First-principles data

Within r²SCAN, ScPtSi2 (Pnma) is found to have a shear modulus of 68 GPa and a tensile modulus of 176 GPa.
Within r²SCAN, CaZr(BO3)2 (R-3) is found to have an average surface energy γ_avg of the Wulff particle of 0.80 J/m², an area fraction of the dominant facet family in the Wulff shape of 67 %, a flatness of the equilibrium crystal habit of 1, an elongation of the equilibrium morphology of 1, a sphericity of the equilibrium crystal shape of 0.90 and a 5 nm particle formation energy of -3.092 eV atom⁻¹.
Within RPBE, Nb3Te4(10-10) surface (P63/m) is found to have a ΔE_H (RPBE) of -0.87 eV, a ΔE_N (RPBE) of -1.67 eV and a DFT-RPBE ΔΔE_ads(H − N) of 0.792 eV.
Fe2GeO5 (P-1) was studied in r2SCAN+U, where its calculated lowest direct bandgap equals 2.23 eV.
Within band alignment in G0W0 (on r2SCAN's bands), the (010) surface of BeB2C2 (Pmmn) is found to have an ionisation energy of the most stable surface (G₀W₀) of 4.74 eV and a G0W0 electron affinity of 3.40 eV.
ScRh2Si(112) surface (Cmcm) was studied in r²SCAN, where its surface energy γ equals 1.8 J/m².
Within HSE, Sc5HfN5 (C2/m) is found to have a calculated energy band gap of 0.0 eV.
WPt(111) surface (Fd-3m) was studied in RPBE, where its ΔE_ads of undissociated N2 at the RPBE level equals -0.59 eV.